PtAg (P-6m2) by GGA-PBE → cell volume per atom 16.5 Å^3/atom
Bi3Se4, sheet by r²SCAN → electronic density of states near the Fermi level (within about 0.4 eV) 0.331 states/eV per atom
ordered AlP0.5Sb0.5 (Cm) by GGA-PBEsol → compression modulus 66 GPa
FeSiAs (F-43m) by AM05 (remark: doubtful) → electronic density of states near the Fermi level (within about 0.4 eV) 0.632 states/eV per atom
SnSiO4 (Cmmm), (010) surface, 9.8 Å film by GGA-PBE → E_vac − E_VBM 6.98 eV
(11-20)-oriented ScCu2N2I surface (P-6m2), film 4.8 angstroms in thickness by r²SCAN → mean nearest-neighbour distance 2.055 Å, film thickness measured between the outermost atomic centers 4.984 Å, minimum interatomic distance 1.906 Å
1T-SnSe2, 2D slab, 2 layers thick by LDA → electron affinity (EA) 5.62 eV; vs measured: SnSe2 (P-3m1): electron affinity = 5.18 eV (n-type)
CaGa2Sb2 (R-3m), (11-20) surface, 8.7 Å film by LDA → electron affinity (EA) 3.95 eV
TaW, (010) slab, t_film ≈ 9 Å, surface ∥ parent {110}_cubic by rSCAN → work function Φ 4.95 eV
YAlSi (Cmcm), (100) surface, 8.0 Å film by AM05 (remark: doubtful: it includes the strain energy of another functional's geometry) → surface energy per unit area 1.47 J m⁻²
Cu2SnMoS6 (R3) by GGA-PBE → electronic density of states near the Fermi level (within about 0.4 eV) 0.396 states/eV per atom
In3Al3AsP2Bi3 (Cm) by GGA-PBE → average nearest-neighbor distance around As (CN = 4) 2.664 Å, average nearest-neighbor distance around P (CN = 4) 2.581 Å
Ni3Cu3Al2 (P-4m2), neutral Al vacancy, 32-atom cell by GGA-PBEsol → electronic density of states near the Fermi level (within about 0.4 eV) 0.412 states/eV per atom
HfZrGe2O8 (I-4), aluminum atom occupying a germanium lattice site (site 2 of 2), 1 in every 4 substituted by GGA-PBEsol → a-axis length 4.866 Å, c-axis lattice parameter 10.47 Å, mean distance between the dopant and its 4 nearest neighbours 1.802 Å, relative change in volume per atom -0.144 %
(11-20)-oriented In2NSb surface (R3m), film 7.8 angstroms in thickness by GGA-PBEsol → mean nearest-neighbour distance 2.312 Å, film thickness measured between the outermost atomic centers 7.509 Å, minimum interatomic distance 2.106 Å
YSc3InN5 (Imm2) by GGA-PBEsol → isotropic aggregate V_S 4.817 km s⁻¹, elastic-constant Debye temperature T_D 691.4 K
trigonal Te (P3121), (0001) surface, 17.9 Å film by rSCAN → calculated bandgap energy 0.00 eV; vs measured: bulk Te (hexagonal, P3121): band gap = 0.33 eV
FeCoMn2 (F-43m) by r2SCAN+rVV10 (remark: doubtful) → E_form 0.03 eV per atom
MoSi3C4 (P3m1), phosphorus atom occupying a carbon lattice site (site 4 of 4), 1 in every 16 substituted by GGA-PBE → electronic density of states near the Fermi level (within about 0.4 eV) 0.269 states/eV per atom
(110)-oriented YScN2 surface (P4/mmm), film 16.5 angstroms in thickness by GGA-PBE → surface energy per unit area 0.90 J m⁻²
(111)-oriented Cu3Au-type ScIr3 surface, film 4.5 angstroms in thickness by GGA-PBE (remark: doubtful: it includes the strain energy of another functional's geometry) → surface energy per unit area 2.20 J m⁻²
tungstenite (WS2) (P6_3/mmc), biaxially strained by +3% in the (0001) plane by PBE+D3(BJ) → calculated widest band gap in the vicinity of the Fermi level 0.646 eV, calculated electronic gap between occupied and empty levels 0.646 eV; vs measured: unstrained WS2 (2H, P63/mmc): band gap = 1.4 eV (bulk, indirect)
ordered In0.5Ga0.5Se (Cm) by PBE+D3(BJ) → calculated bandgap energy 0.78 eV
GaAs (I-4m2), neutral gallium vacancy, -2% biaxial strain in the (001) plane, 32-atom supercell by GGA-PBE → average outward breathing displacement of the defect's nearest neighbours -0.287 Å, max. displacement of host atoms 0.305 Å
NaAlO2 (P4_12_12) by GGA-PBE → harmonic mean of the directional hole effective masses 2.510 m_e
Al3InPAs2Sb (Amm2), neutral indium-on-aluminum antisite (next to 2 As, 2 P and 2 Sb), 32-atom cell, μ_i = μ_i(pure element) by LDA (remark: doubtful: it includes the strain energy of another functional's geometry) → E_f 0.66 eV
SnSb2Se2Te2 (R3m), 2D slab, 1L by HSE06 → calculated bandgap energy 0.59 eV
ZrSe2 (Pca21), Hf substituting for Zr, 1 in 8 by PBEsol0 → calculated widest band gap in the vicinity of the Fermi level 1.787 eV, calculated electronic gap between occupied and empty levels 1.787 eV; vs measured: undoped ZrSe2 (phase not stated): band gap = 1.2 eV (single crystal, 298 K, indirect, E perpendicular to c, optical transmission)
AlBNAs (Cm), neutral aluminum-on-arsenic antisite, biaxially strained by -1.5% in the (10-10) plane (ordered-cell indices), supercell of 36 atoms by GGA-PBEsol → average outward breathing displacement of the defect's nearest neighbours 0.080 Å, max. displacement of host atoms 0.116 Å
(001)-oriented rock-salt SnTe surface (Fm-3m), film 12.6 angstroms in thickness by GGA-PBE → electron affinity (EA) 3.56 eV; vs measured: SnTe (cubic, Fm-3m): electron affinity = 4.5 eV (298 K)
YCd2 (P6/mmm), (11-20) surface, 12.4 Å film by GGA-PBE → surface energy per unit area 0.99 J m⁻²
Mg2PCl (P3m1), neutral chlorine vacancy, 36-atom supercell by LAK → net magnetic moment of the simulation cell (spin only) 1 μB, largest atomic spin magnetic moment 0.056 μB